Computed values

Crystal	Symmetry	System	Method	Remark	Result
parallel-plate capacitor of wurtzite-type AlN(0001) with both Pt(111) plates grounded	-	8 cation planes thick, fcc Pt strained to fit the film, abrupt single-domain model, with 1/3 N added for each outermost cation at its top interface, polarized toward the top interface, at the interface that the polarization points toward	r2SCAN+rVV10	not checked against measurements; an electrode reconstructed	areal density of contacts from the film's N to the electrode's Pt 12.0 per nm²; shortest length of contacts from the film's N to the electrode's Pt 1.96 Å; mean length of contacts from the film's N to the electrode's Pt 1.97 Å; areal density of contacts from the film's Al to the electrode's Pt 8.0 per nm²; shortest length of contacts from the film's Al to the electrode's Pt 2.52 Å; mean length of contacts from the film's Al to the electrode's Pt 2.52 Å
amorphous InGaZnO4	-	O atom (bonded to 2 Ga and 1 Zn; 3.71 Å from the defect) at an O vacancy holding one H (charge -1; as H on metal; the missing O was bonded to 2 Ga and 1 Zn; nearest metals Ga at 1.5 Å, Ga at 1.5 Å, Zn at 2.0 Å, Zn at 3.8 Å and In at 3.8 Å)	r²SCAN	such values missed their lab check; a learned potential made the glass; metals trap two of the electrons, and in HSE06 such forms are almost never as stable as charge +1	quadrupole coupling C_Q of ¹⁷O 4.83 MHz; field-gradient asymmetry η 0.38
GaP	F-43m	substitutional Ni on the Ga site at the Ga-core 30° Shockley partial, Burgers vector 1/6⟨112⟩, line along ⟨110⟩, glide plane (111), core structure: glide set, with its core atoms paired along the line, one defect per 15.4 Å of line	HSE06 on r2SCAN geometries	the same calculation in r2SCAN missed its lab check in Si	binding energy to the dislocation (positive if they attract, Fermi level 0.71 eV above the valence band) 0.90 eV; binding energy to the dislocation (positive if they attract, Fermi level 1.96 eV above the valence band) -0.39 eV
aqueous conversion of [Pt(C2O4)(OH)2(H2O)2] (octahedral, singlet, ligand bound by 2 carboxyl O) to [Pt(C2HO4)(OH)3(H2O)2] (octahedral, singlet, ligand bound by 1 carboxyl O, protonated at carboxyl O)	-	balanced by liquid water; ligand, in any protonation state: oxalate	ωB97M-V/SMD//B3LYP-D4 with no outer waters	not checked against measurements	standard Gibbs energy change at 25 °C 29.7 kJ/mol
2H-MoTe2	P63/mmc	Pb on Mo's site	r2SCAN+rVV10	-	distance from the Pb atom to its nearest neighbour, Te (charge +1) 2.93 Å; displacement of the Pb atom from the lattice site (charge +1) 0.11 Å; distance from the Pb atom to its nearest neighbour, Te (charge 0) 2.92 Å; displacement of the Pb atom from the lattice site (charge 0) 0.14 Å; distance from the Pb atom to its nearest neighbour, Te (charge -1) 2.92 Å; displacement of the Pb atom from the lattice site (charge -1) 0.18 Å
gaseous YH(OMe)2	-	name: hydridodimethoxoyttrium	binary-encounter-Bethe (BEB) theory on G0W0 levels//ωB97X-D3(BJ)	not checked against measurements	electron-impact ionization rate coefficient (Maxwellian electrons, kT = 2 eV) 6e-16 m³/s; electron-impact ionization rate coefficient (Maxwellian electrons, kT = 3 eV) 4.2e-15 m³/s; electron-impact ionization rate coefficient (Maxwellian electrons, kT = 5 eV) 2.4e-14 m³/s; electron-impact ionization rate coefficient (Maxwellian electrons, kT = 10 eV) 1.1e-13 m³/s
Zr(NMe2)4 adsorbed on hydroxylated β-Ga2O3(010), with 5.8 terminal OH and 5.8 bridging OH per nm²	-	coverage 0.73 per nm², reacted: ZrC8H26N4 (with H2 from the surface, on O)	HSE06-D3//r2SCAN+rVV10	not checked against measurements; other products may be lower	reactive adsorption energy from the gas (negative if exothermic) -3.22 eV
bare (111)-oriented nickel surface	-	surface Ni atom (bonded to 9 Ni, and to C of the adsorbate; 0.1 Å above the adsorbate-free surface's top heavy atom; one of 6 alike) beside reacted Mo(CO)6 (split into C5MoO5 (on Ni) and CO (on Ni)), coverage 1.20 per nm²	r2SCAN ΔSCF on r2SCAN+rVV10 geometries	its lab check passed, but had no case like this; other products may be lower; about the mean of a spin-split line	core-level Ni 2p3/2 binding-energy shift (relative to the substrate's own line) 0.07 eV; initial-state part of the Ni 2p3/2 shift (relative to the substrate's own line) -0.41 eV; final-state (screening) part of the Ni 2p3/2 shift (relative to the substrate's own line) 0.48 eV
the reaction Ru(C6H6)(tmm)* + O* → Ru(cyclo[CCHCHCHCHCH])(tmm)* + OH* on Ru(0001) precovered with 10.1 O per nm²	-	1.59 nm² cell, tmm: trimethylenemethane	r2SCAN+rVV10//rev-vdW-DF2	the same calculation in rev-vdW-DF2 missed its lab check on clean surfaces' barriers; only an estimate, as no saddle converged; the clean surface's cell may differ in width	energy of the transition state less that on the clean surface, both relative to the gas 1.18 eV
zinc-blende CdTe	-	P–Cl defect pair (PTe–ClTe), charge 0, atom: P with 4 Cd at 2.47 to 2.53 Å, part of the defect	r²SCAN	-	Bader charge of P (ground state) -0.77 e
zinc-blende GaAs	-	N–Ga defect pair (NAs–GaAs), charge -1, spin 1/2, about C1 symmetry, nucleus: As with 4 Ga at 2.44 to 2.59 Å, 3.81 Å from the atom with the most spin	r2SCAN on HSE06 geometries	-	quadrupole coupling eQVzz/h of ⁷⁵As -13.7 MHz; net spin on the atom (in its Voronoi cell) 0.043 electrons
Sb adatom on Ir(111)	-	-	transition-state theory on RPBE with r2SCAN+rVV10's prefactor	the same calculation in r2SCAN+rVV10 missed its lab check on barriers	rate per path of hopping in the easiest direction (25 °C) 3.2e+07 s⁻¹; rate per path of hopping in the easiest direction (100 °C) 3e+08 s⁻¹; rate per path of hopping in the easiest direction (250 °C) 3.8e+09 s⁻¹; rate per path of hopping in the easiest direction (400 °C) 1.6e+10 s⁻¹
one Re atom on free-standing monolayer 1T-HfSe2 with one Se vacancy in the upper face	-	-	RPBE on r2SCAN+rVV10 geometries	the same calculation in r2SCAN+rVV10 missed its lab check	binding energy (at its deepest site, against the free atom, positive if bound) 4.01 eV; energy relative to the free atom (at the transition state for passing through) -2.66 eV; energy relative to an adatom on the pristine sheet (at its deepest site) -0.76 eV; energy relative to an adatom on the pristine sheet (at the transition state for passing through) 0.60 eV
Li-Si co-doped wurtzite AlN with 2.08% Li and 4.17% Si on the cation sites	-	stress-free, one quasi-random Al45Si2LiN48 cell, uniform polarization reversal through the layered hexagonal structure	r2SCAN+rVV10	-	volume per cation site (at the transition state) 19.47 Å³; c/a ratio (at the transition state) 1.299; calculated band gap (at the transition state) 3.84 eV
monoclinic ZrO2	P21/c	Ir-for-Zr substitution (IrZr), charge -2, spin 1/2, about C1 symmetry, nucleus: Ir with 4 O at 1.93 to 2.07 Å and 1 Zr at 2.83 Å, part of the defect and with the most spin	PBEsol on HSE06 geometries	transition-metal guests' couplings missed their lab check; this charge is never the stable one; the orbital term is left out, and may be large; the isotropic part lacks core polarization	axial ¹⁹³Ir hyperfine coupling b (A∥ = a + 2b) -22.4 MHz
reaction MoOCl4* → MoOCl3* + Cl* on Si-terminated Mo3Si(110) precovered with 7.4 Cl per nm²	-	1.35 nm² cell	rev-vdW-DF2	this method missed its lab check on clean surfaces' barriers; the layer rearranges into a higher form than its reference, and a lower one may exist; only an estimate, as no saddle converged; it binds differently on the clean surface	energy of the transition state less that on the clean surface, both relative to the gas 3.48 eV
initially unpassivated gold (111) surface with fluorine adsorbed to an areal density of 10.3 atoms/nm²	-	reaction F(g) → F(surface), 0.87 nm² cell	RPBE//r2SCAN+rVV10	r2SCAN+rVV10 missed its lab check; a rebuilt layer, which a real surface needn't reach	mean reaction energy (from zero up to this coverage) -2.31 eV
α-cristobalite SiO2(101) surface with 4.9 single silanol groups per nm²	-	Cl atom (in ClGa; bonded to Ga; accepting an H bond from O) of the adsorbed product of the step O-GaCl2* + H → O-GaCl* + HCl (earlier: GaCl3 monomer binds at O-H and loses Cl as HCl), coverage 0.61 per nm²	r2SCAN on r2SCAN+rVV10 geometries	the product may have lower forms	Bader charge of Cl (ground state) -0.59 e; Bader charge of Cl (with the core hole, counting its charge) 0.10 e; adsorbate's gain of Bader electrons with the core hole (which overstates the charge transfer) 0.20
SiH(N(CH3)2)3(g) + BH3(g) → SiH2(N(CH3)2)2(g) + BH2N(CH3)2(g)	-	-	r2SCAN-D4//ωB97X-D3(BJ)	not checked against measurements	activation enthalpy at 298 K (from separated reactants, singlet path) -52.2 kJ/mol
wurtzite AlN	P63mc	Ca on Al's site next to Zn on Al's site, charge -1, spin 1/2, about Cs symmetry, nucleus: Ca with 5 N at 2.18 to 2.89 Å, part of the defect, 2.19 Å from the atom with the most spin	PBEsol on HSE06 geometries	the isotropic part lacks core polarization	isotropic ⁴³Ca hyperfine coupling a -0.12 MHz; axial ⁴³Ca hyperfine coupling b (A∥ = a + 2b) -6.96 MHz
Si3N4 on Si(001)	-	Si atom (bonded to 4 N at 1.68 to 1.79 Å; 2.3 Å from the defect's centre; 1.0 Å into the amorphous Si3N4 from the interface) at interstitial H (charge +1; 0.4 Å into the Si from the interface) in a stack	HSE06 ΔSCF	atoms' shifts narrowly missed their lab check; one small model of the interface; the frozen core made Si's shifts 12% too large in test molecules	core-level Si 2p binding-energy shift (relative to the same atom without the defect) 0.82 eV
bare (110)-oriented molybdenum surface	-	C atom (bonded to H and 2 C, and to Mo of the surface; one of 2 alike) of intact adsorbed MgCp2, coverage 0.89 per nm²	PBEsol ΔSCF on r2SCAN+rVV10 geometries	its lab check passed, but had no case like this; partly dissociated, with a bond stretched by over 18%	core-level C 1s binding energy (from the Fermi level, calibrated to one measured line) 284.19 eV
amorphous Al2O3 between TaN(001) electrodes with 4.8 more O per nm²	-	Ta atom (bonded to 1 O at 2.08 Å, 5 N at 2.13 to 2.36 Å and 1 F at 2.18 Å; bonded to the added F; in the electrode's outer plane) at interstitial F (2.0 Å into the amorphous Al2O3 from the electrode's outer plane) in a stack	LAK ΔSCF on r2SCAN geometries	atoms' shifts narrowly missed their lab check; one small model of the interface; the stack has a lower, rebuilt form	core-level Ta 4f binding-energy shift (relative to the same atom without the defect) 0.09 eV
amorphous In-Zn mixed oxide with a molar In-to-Zn ratio of 5:1	-	Zn atom (bonded to 4 O; 3.48 Å from the defect) at an O vacancy holding one H (charge -1; as H on metal; the missing O was bonded to 3 In; nearest metals In at 1.9 Å, In at 2.0 Å, In at 3.4 Å, In at 3.5 Å and Zn at 3.5 Å)	r²SCAN	not checked against measurements; a learned potential made the glass; it may ionize in a larger cell; metals trap two of the electrons, and in HSE06 such forms are almost never as stable as charge +1; without the cell's charged background, about 0.2 eV higher per unit of positive charge; with the core hole its sign may differ	initial-state Zn 1s binding-energy shift (relative to its element's mean in the defect-free film) -0.28 eV; initial-state Zn 1s binding-energy shift (relative to the same atom without the defect) -0.31 eV
alpha-quartz GeO2	-	S-for-O substitution (SO), net spin 0 μB at charge +2 and 1 μB at charge +1, in a metastable form at charge +1	HSE06	it has rearranged away from the named sites; the same atoms are lower as another defect; such energies were too low in their lab check	vertical emission energy if radiative (electron capture at charge +2) 0.91 eV; vertical photoionization energy (electron release from charge +1) 4.21 eV; vertical emission energy if radiative (hole capture at charge +1) 1.37 eV; vertical photoionization energy (hole release from charge +2) 4.67 eV
pristine GaN(10-10)	-	ordered monolayer of the phosphonic acid C12H11O3P (R-PO(OH)2 → RPO3H* + H*, R = biphenyl-4-yl, H* on a surface anion)	r2SCAN+rVV10 on rev-vdW-DF2 geometries	not checked against measurements; a small difference, which magnifies errors; at one density or more, protons moved, so the layer isn't quite the equation's product	reaction energy per added molecule (on going from 2.43 to 3.04 per nm², negative if favourable) -6.9 eV; reaction energy per added molecule (on going from 3.04 to 4.06 per nm², negative if favourable) -2.8 eV
bare (100)-oriented copper surface	-	Mo atom (bonded to 2 O and 2 Cl, and to Cu of the surface) of intact adsorbed MoO2Cl2, coverage 0.99 per nm²	r2SCAN on r2SCAN+rVV10 geometries	at best metastable, as a reacted form is lower	Bader charge of Mo (ground state) 1.95 e; Bader charge of Mo (with the core hole, counting its charge) 1.52 e; adsorbate's gain of Bader electrons with the core hole (which overstates the charge transfer) 1.16
first transition state (TS1) along the pathway by which HF breaks the Si–O bond of Si(OH)2F-OSiH3 (a cluster representing SiO2) in water	-	6 further explicit waters, etchant at 1 mol/L, associative path; at this point: Si-F forms	B3LYP-D4/C-PCM	-	Si-O distance (bond to the leaving group) 1.633 Å; magnitude of the imaginary frequency 160 cm-1; Si-F distance (forming bond) 2.201 Å; angle between the forming bond and the bond to the leaving group 83 degrees
Si dangling bond with back-bonds to two Si and one Ge near the interface between the HfO2/SiO2 bilayer and Si0.75Ge0.25(001) pseudomorphic to Si	-	0.4 Å into the Si0.75Ge0.25 from interface 1, the upper (001) face of Si0.75Ge0.25 against SiO2, total charge 0, reaction: Si• + HCl → Si-Cl + H	r2SCAN+rVV10	one path at one site in one model; an end point may not be fully relaxed; not checked against measurements	reaction energy from separated reactants to separated products 0.25 eV
OsAl	Pm-3m	Cd-for-Al substitution (CdAl)	r²SCAN	not checked against measurements	solution energy (against bulk Cd and bulk Al) 3.54 eV
RuO2	P42/mnm	V_Ru–S complex	RPBE on rescaled r2SCAN geometries	not checked against measurements; run without spin, though r2SCAN would give the crystal moments	log10 of the vacancies per host atom needed to trap half of the S (100 °C) -50.4; log10 of the vacancies per host atom needed to trap half of the S (400 °C) -28.3; log10 of the vacancies per host atom needed to trap half of the S (800 °C) -18.0
polar o-ZrO2 with 6.25% of the cations replaced by Ga and 1.56% of the O sites left vacant as compensation	-	clamped to the polar phase's (111) plane at +2% biaxial strain, in its own lowest orientation, one quasi-random Zr30Ga2O63 cell	LDA	not checked against measurements	energy relative to the polar Pca21 film 0.0 meV per formula unit